Computed values

Compound & Space group & System & Method & Remark & Result \\
\hline
CaAg & Cmcm & - & HSE06 & not checked against measurements & ballistic conductance per unit area across the (111) plane 0.572 ×10¹⁵ S/m²; ballistic conductance per area, mean over all planes 0.550 ×10¹⁵ S/m² \\
PdSn & Pnma & r2SCAN structure, axes b < a < c & LAK & - & ballistic conductance per unit area across the (111) plane 0.472 ×10¹⁵ S/m² \\
TiSnSb & Fddd & crystal structure from r²SCAN, cell edges a, b, c in order of increasing length & HSE06 & - & ballistic conductance per unit area across the (001) plane 0.276 ×10¹⁵ S/m²; ballistic conductance per unit area across the (100) plane 0.356 ×10¹⁵ S/m²; ballistic conductance per unit area across the (010) plane 0.375 ×10¹⁵ S/m²; ballistic conductance per unit area across the (110) plane 0.367 ×10¹⁵ S/m²; ballistic conductance per unit area across the (101) plane 0.353 ×10¹⁵ S/m²; ballistic conductance per unit area across the (011) plane 0.361 ×10¹⁵ S/m² \\
IrIn3 & Pnma & r2SCAN structure, axes c < a < b & r²SCAN & - & ballistic conductance per unit area across the (111) plane 0.345 ×10¹⁵ S/m² \\
Lu2Pt & Pnma & r²SCAN meta-GGA geometry, axes labelled c, a, b from longest to shortest & r2SCAN + spin-orbit coupling & - & ballistic conductance per unit area across the (111) plane 0.321 ×10¹⁵ S/m² \\
hafnium lead carbide & P63/mmc & r2SCAN lattice parameters and atomic positions & r²SCAN & - & ballistic conductance per unit area across the (0001) plane 0.266 ×10¹⁵ S/m²; ballistic conductance per unit area across the (10-10) plane 0.665 ×10¹⁵ S/m²; ballistic conductance per unit area across the (11-20) plane 0.669 ×10¹⁵ S/m²; ballistic conductance per unit area across the (10-11) plane 0.658 ×10¹⁵ S/m² \\
CaNi2Ge2 & I4/mmm & - & TASK & not checked against measurements & ballistic conductance per unit area across the (001) plane 0.614 ×10¹⁵ S/m²; ballistic conductance per unit area across the (100) plane 0.797 ×10¹⁵ S/m²; ballistic conductance per unit area across the (110) plane 0.773 ×10¹⁵ S/m²; ballistic conductance per unit area across the (101) plane 0.797 ×10¹⁵ S/m²; ballistic conductance per unit area across the (111) plane 0.781 ×10¹⁵ S/m²; ballistic conductance per area, mean over all planes 0.758 ×10¹⁵ S/m² \\
hcp calcium & P63/mmc & r2SCAN lattice parameters and atomic positions & GGA-PBEsol & - & ballistic conductance per unit area across the (0001) plane 0.425 ×10¹⁵ S/m²; ballistic conductance per unit area across the (10-10) plane 0.319 ×10¹⁵ S/m²; ballistic conductance per unit area across the (11-20) plane 0.328 ×10¹⁵ S/m²; ballistic conductance per unit area across the (10-11) plane 0.367 ×10¹⁵ S/m² \\
Li7Ge2 & Cmmm & relaxed using the r2SCAN functional, c the shortest axis and b the longest & r2SCAN + spin-orbit coupling & - & ballistic conductance per unit area across the (111) plane 0.204 ×10¹⁵ S/m² \\
LaIr2As2 & P4/nmm & r2SCAN lattice parameters and atomic positions & HSE06 & - & ballistic conductance per unit area across the (001) plane 0.240 ×10¹⁵ S/m²; ballistic conductance per unit area across the (100) plane 0.396 ×10¹⁵ S/m²; ballistic conductance per unit area across the (110) plane 0.381 ×10¹⁵ S/m²; ballistic conductance per unit area across the (101) plane 0.383 ×10¹⁵ S/m²; ballistic conductance per unit area across the (111) plane 0.373 ×10¹⁵ S/m² \\
skutterudite LaRu4P12 & - & r2SCAN lattice parameters and atomic positions & GGA-PBEsol & - & ballistic conductance per unit area across the (001) plane 0.144 ×10¹⁵ S/m²; ballistic conductance per unit area across the (110) plane 0.153 ×10¹⁵ S/m²; ballistic conductance per unit area across the (111) plane 0.158 ×10¹⁵ S/m² \\
β-LuAlB4 & - & relaxed using the r2SCAN functional, c the shortest axis and b the longest & r²SCAN & - & ballistic conductance per unit area across the (001) plane 0.494 ×10¹⁵ S/m²; ballistic conductance per unit area across the (100) plane 0.268 ×10¹⁵ S/m²; ballistic conductance per unit area across the (010) plane 0.222 ×10¹⁵ S/m²; ballistic conductance per unit area across the (110) plane 0.267 ×10¹⁵ S/m²; ballistic conductance per unit area across the (101) plane 0.461 ×10¹⁵ S/m²; ballistic conductance per unit area across the (011) plane 0.470 ×10¹⁵ S/m² \\
LaCo2B2 & I4/mmm & r2SCAN structure & HSE06 & - & ballistic conductance per unit area across the (001) plane 0.539 ×10¹⁵ S/m²; ballistic conductance per unit area across the (100) plane 0.429 ×10¹⁵ S/m²; ballistic conductance per unit area across the (110) plane 0.453 ×10¹⁵ S/m²; ballistic conductance per unit area across the (101) plane 0.441 ×10¹⁵ S/m²; ballistic conductance per unit area across the (111) plane 0.460 ×10¹⁵ S/m² \\
ThCr2Si2-type LaIr2Si2 & - & r2SCAN lattice parameters and atomic positions & r2SCAN + spin-orbit coupling & - & ballistic conductance per unit area across the (001) plane 0.518 ×10¹⁵ S/m²; ballistic conductance per unit area across the (100) plane 0.309 ×10¹⁵ S/m²; ballistic conductance per unit area across the (110) plane 0.296 ×10¹⁵ S/m²; ballistic conductance per unit area across the (101) plane 0.354 ×10¹⁵ S/m²; ballistic conductance per unit area across the (111) plane 0.328 ×10¹⁵ S/m² \\
Au2TiAl & Fm-3m & - & r2SCAN + spin-orbit coupling & not checked against measurements; the lattice has imaginary phonons at 295 K in one or more functionals & ballistic conductance per unit area across the (001) plane 0.527 ×10¹⁵ S/m²; ballistic conductance per unit area across the (110) plane 0.544 ×10¹⁵ S/m²; ballistic conductance per unit area across the (111) plane 0.580 ×10¹⁵ S/m²; ballistic conductance per area, mean over all planes 0.552 ×10¹⁵ S/m² \\
Au2InGa2 & P63/mmc & r2SCAN lattice parameters and atomic positions & r2SCAN + spin-orbit coupling & - & ballistic conductance per unit area across the (0001) plane 0.427 ×10¹⁵ S/m²; ballistic conductance per unit area across the (10-10) plane 0.658 ×10¹⁵ S/m²; ballistic conductance per unit area across the (11-20) plane 0.671 ×10¹⁵ S/m²; ballistic conductance per unit area across the (10-11) plane 0.645 ×10¹⁵ S/m² \\
Ru2NbAl & Fm-3m & - & LAK & not checked against measurements; it has a gap in HSE06, so may be no metal & ballistic conductance per unit area across the (001) plane 0.0160 ×10¹⁵ S/m²; ballistic conductance per unit area across the (110) plane 0.0164 ×10¹⁵ S/m²; ballistic conductance per unit area across the (111) plane 0.0167 ×10¹⁵ S/m²; ballistic conductance per area, mean over all planes 0.0164 ×10¹⁵ S/m² \\
SrCu2Si2 & I4/mmm & r2SCAN lattice parameters and atomic positions & GGA-PBEsol & - & ballistic conductance per unit area across the (001) plane 0.675 ×10¹⁵ S/m²; ballistic conductance per unit area across the (100) plane 0.563 ×10¹⁵ S/m²; ballistic conductance per unit area across the (110) plane 0.551 ×10¹⁵ S/m²; ballistic conductance per unit area across the (101) plane 0.586 ×10¹⁵ S/m²; ballistic conductance per unit area across the (111) plane 0.563 ×10¹⁵ S/m² \\
LaPdP & P63/mmc & r2SCAN lattice parameters and atomic positions & GGA-PBEsol & - & ballistic conductance per unit area across the (0001) plane 0.0697 ×10¹⁵ S/m²; ballistic conductance per unit area across the (10-10) plane 0.153 ×10¹⁵ S/m²; ballistic conductance per unit area across the (11-20) plane 0.151 ×10¹⁵ S/m²; ballistic conductance per unit area across the (10-11) plane 0.144 ×10¹⁵ S/m² \\
LuAuSi & P-6m2 & r2SCAN lattice parameters and atomic positions & GGA-PBEsol & - & ballistic conductance per unit area across the (0001) plane 0.117 ×10¹⁵ S/m²; ballistic conductance per unit area across the (10-10) plane 0.134 ×10¹⁵ S/m²; ballistic conductance per unit area across the (11-20) plane 0.134 ×10¹⁵ S/m²; ballistic conductance per unit area across the (10-11) plane 0.137 ×10¹⁵ S/m² \\
Rh7B3 & P63mc & r2SCAN lattice parameters and atomic positions & GGA-PBEsol & - & ballistic conductance per unit area across the (0001) plane 0.485 ×10¹⁵ S/m²; ballistic conductance per unit area across the (10-10) plane 0.528 ×10¹⁵ S/m²; ballistic conductance per unit area across the (11-20) plane 0.529 ×10¹⁵ S/m²; ballistic conductance per unit area across the (10-11) plane 0.526 ×10¹⁵ S/m² \\
Ti6Ge5 & Ibam & relaxed using the r2SCAN functional, c the shortest axis and b the longest & r2SCAN + spin-orbit coupling & - & ballistic conductance per unit area across the (111) plane 0.403 ×10¹⁵ S/m² \\
Sc6Pb5 & Ibam & relaxed using the r2SCAN functional, c the shortest axis and b the longest & GGA-PBEsol & - & ballistic conductance per unit area across the (001) plane 0.175 ×10¹⁵ S/m²; ballistic conductance per unit area across the (100) plane 0.177 ×10¹⁵ S/m²; ballistic conductance per unit area across the (010) plane 0.168 ×10¹⁵ S/m²; ballistic conductance per unit area across the (110) plane 0.180 ×10¹⁵ S/m²; ballistic conductance per unit area across the (101) plane 0.181 ×10¹⁵ S/m²; ballistic conductance per unit area across the (011) plane 0.180 ×10¹⁵ S/m² \\
C15 ZrW2 & - & r2SCAN lattice parameters and atomic positions & r²SCAN & - & ballistic conductance per unit area across the (001) plane 0.468 ×10¹⁵ S/m²; ballistic conductance per unit area across the (110) plane 0.477 ×10¹⁵ S/m²; ballistic conductance per unit area across the (111) plane 0.475 ×10¹⁵ S/m² \\